Calculated properties

tetragonal HfSiO4 (I41/amd, #141), (Ti_{Hf}–Al_{Si}) defect complex, charge +1, spin 1, about C1 symmetry, nucleus: Si with 4 O at 1.60 to 1.65 Å, 3.47 Å from the atom with the most spin by HSE06 hybrid DFT (remark: the isotropic part lacks core polarization) => Fermi-contact hyperfine coupling a for silicon-29 7.36 MHz, ²⁹Si anisotropic hyperfine parameter b (with A∥ = a + 2b) 0.28 MHz
diamond cubic Si (Fd-3m, #227), (Li_{i}–Au_{Si}) defect complex, charge +1, spin 3/2, about C3v symmetry, nucleus: Si with 4 Si at 2.35 to 2.36 Å, 5.86 Å from the atom with the most spin, mean of 3 alike by HSE06 hybrid DFT (remark: the ground state is unsure; the isotropic part lacks core polarization) => Fermi-contact hyperfine coupling a for silicon-29 -5.50 MHz, ²⁹Si anisotropic hyperfine parameter b (with A∥ = a + 2b) -1.84 MHz
β-Si3N4, (Si_{N}–Mg_{Si}) defect complex, charge -2, spin 1/2, on the N site with 3 Si at a mean 1.74 Å, about Cs symmetry, nucleus: Si with 4 N at 1.75 to 1.76 Å, 2.83 Å from the atom with the most spin by DD-PBE0 on HSE06 geometries (remark: the isotropic part lacks core polarization) => Fermi-contact hyperfine coupling a for silicon-29 10.4 MHz, ²⁹Si anisotropic hyperfine parameter b (with A∥ = a + 2b) -1.29 MHz
4H-SiC (P63mc), F on C's site next to vanadium (V, which isn't a vacancy) on Si's site, 4H polytype, charge 0, spin 1, on the hexagonal site of Si and the quasi-cubic site of C, about Cs symmetry, nucleus: Si with 4 C at 1.86 to 1.89 Å, 3.05 Å from the atom with the most spin, mean of 2 alike by DD-PBE0 on HSE06 geometries (remark: the isotropic part lacks core polarization) => Fermi-contact hyperfine coupling a for silicon-29 -4.19 MHz, ²⁹Si anisotropic hyperfine parameter b (with A∥ = a + 2b) -0.45 MHz
HfO2 (Pca21), La on Hf's site next to Si on Hf's site, charge 0, spin 1/2, about C1 symmetry, nucleus: Si with 4 O at 1.66 to 1.70 Å, part of the defect, 3.01 Å from the atom with the most spin by r²SCAN on HSE06 geometries (remark: a lower, rearranged state exists; the electron may be partly the host's own; the isotropic part lacks core polarization) => Fermi-contact hyperfine coupling a for silicon-29 13.3 MHz, ²⁹Si anisotropic hyperfine parameter b (with A∥ = a + 2b) -0.36 MHz
sinoite (Si2N2O), Cr_{Si} center, charge +1, spin 1/2, about C1 symmetry, nucleus: Si with 1 O at 1.61 Å and 3 N at 1.70 to 1.77 Å, 3.0 Å from the atom with the most spin by r²SCAN on HSE06 geometries (remark: the isotropic part lacks core polarization) => Fermi-contact hyperfine coupling a for silicon-29 -29.0 MHz, ²⁹Si anisotropic hyperfine parameter b (with A∥ = a + 2b) -2.29 MHz